At the r2SCAN meta-GGA level, monoclinic TiV₅C₆ in C2/m shows a shortest V–C bond length of 2.06 Å and a shortest Ti–C bond length of 2.10 Å.
At the r2SCAN meta-GGA level, hexagonal ordered Ba₀.₅Sr₀.₅ in P6̄m2 shows a shortest Ba–Sr bond length of 4.42 Å.
At the r2SCAN meta-GGA level, orthorhombic Ca₃GaGe₃ in Imm2 shows a shortest Ga–Ge bond length of 2.46 Å, a shortest Ge–Ge distance of 2.53 Å and a shortest Ca–Ge bond length of 3.04 Å.
At the r2SCAN meta-GGA level, Y2Rh5Al2Sn in P4/mbm shows a shortest Rh–Al bond length of 2.43 Å, a shortest Rh–Sn bond length of 2.79 Å and a shortest Y–Al bond length of 2.83 Å.
At the r2SCAN meta-GGA level, orthorhombic Zr₃IrN in Cmcm shows a shortest Zr–N bond length of 2.29 Å and a shortest Zr–Ir bond length of 2.74 Å.
According to r2SCAN meta-GGA, trigonal SrCaAu₂P₂ in P3̄m1 has a shortest Au–P bond length of 2.49 Å, a shortest Ca–Au bond length of 3.14 Å and a shortest Sr–P bond length of 3.27 Å.
At the r2SCAN meta-GGA level, tetragonal V₃Zn₂ in I4/mmm shows a shortest V–V distance of 2.56 Å and a shortest Zn–Zn distance of 2.56 Å.
According to r²SCAN+rVV10, triclinic C₂₄H₃₄Cl₄N₂O₄Ti in P1̄ has a shortest N–H bond length of 1.02 Å, a shortest H–C bond length of 1.08 Å, a shortest N–C bond length of 1.30 Å, a shortest C–O bond length of 1.31 Å, a shortest C–C distance of 1.38 Å and a shortest Ti–O bond length of 1.91 Å.
According to r2SCAN meta-GGA, Ca2FeIr3Si4 in P-4m2 has a shortest Fe–Si bond length of 2.39 Å, a shortest Ir–Si bond length of 2.39 Å and a shortest Ca–Ir bond length of 3.13 Å.
At the r2SCAN meta-GGA level, orthorhombic La₂IrAg in Pnma shows a shortest La–Ir bond length of 2.92 Å and a shortest Ir–Ag bond length of 3.05 Å.
At the r2SCAN meta-GGA level, monoclinic V₄W₃Cr₂ in C2/m shows a shortest V–Cr bond length of 2.54 Å, a shortest W–Cr bond length of 2.58 Å and a shortest V–W bond length of 2.62 Å.
According to r²SCAN+rVV10, triclinic C₁₄H₁₁F₂N₃S in P1̄ has a shortest C–H bond length of 1.08 Å, a shortest C–N bond length of 1.16 Å, a shortest C–F bond length of 1.35 Å, a shortest C–C distance of 1.38 Å and a shortest C–S bond length of 1.74 Å.
According to r2SCAN meta-GGA, Mg3Ni2Cu in Cmmm has a shortest Mg–Ni bond length of 2.61 Å and a shortest Mg–Cu bond length of 2.64 Å.
At the r²SCAN+U level, orthorhombic PtCr₂O₆ in Pnnm shows a shortest Cr–O bond length of 1.88 Å and a shortest Pt–O bond length of 1.98 Å.
At the r²SCAN+rVV10 level, triclinic C₈H₁₂Cl₄N₄S₂Zn in P1̄ shows a shortest N–H bond length of 1.02 Å, a shortest C–H bond length of 1.09 Å, a shortest C–N bond length of 1.32 Å, a shortest C–C distance of 1.35 Å, a shortest C–S bond length of 1.72 Å and a shortest H–Cl bond length of 2.17 Å.
According to r2SCAN meta-GGA, tetragonal Zr₂MnNi₉ in P4/mmm has a shortest Mn–Ni bond length of 2.51 Å, a shortest Ni–Ni distance of 2.51 Å and a shortest Zr–Ni bond length of 2.60 Å.
According to r2SCAN meta-GGA, SrMg2PtSn in I4mm has a shortest Pt–Sn bond length of 2.64 Å, a shortest Mg–Pt bond length of 2.69 Å and a shortest Sr–Sn bond length of 3.46 Å.
According to r²SCAN+rVV10, monoclinic C₁₄H₁₀CoN₆O₄ in Cc has a shortest N–H bond length of 1.03 Å, a shortest C–H bond length of 1.08 Å, a shortest C–O bond length of 1.25 Å, a shortest N–N distance of 1.30 Å, a shortest C–N bond length of 1.36 Å and a shortest Co–N bond length of 2.06 Å.
According to r2SCAN meta-GGA, rhombohedral RbBi(SO₄)₂ in R3̄ has a shortest S–O bond length of 1.45 Å, a shortest Bi–O bond length of 2.36 Å and a shortest Rb–O bond length of 3.04 Å.
According to r²SCAN+rVV10, IrTe6I3 in R-3c has a shortest Ir–Te bond length of 2.68 Å and a shortest Te–I bond length of 3.10 Å.
At the r2SCAN meta-GGA level, hexagonal BaPd₂In₉ in P6/mmm shows a shortest Pd–In bond length of 2.60 Å and a shortest Ba–In bond length of 3.89 Å.
According to r2SCAN meta-GGA, hexagonal La₂₃Mg₄Rh₇ in P6₃mc has a shortest La–Rh bond length of 2.84 Å, a shortest Mg–Mg distance of 3.18 Å and a shortest La–Mg bond length of 3.49 Å.
According to r2SCAN meta-GGA, orthorhombic TaCoRuPt in Pmmm has a shortest Co–Pt bond length of 2.68 Å and a shortest Ta–Ru bond length of 2.68 Å.
At the r²SCAN+rVV10 level, monoclinic C₅H₈BrCuF₂NO₂ in P2₁/m shows a shortest C–Br bond length of 1.89 Å.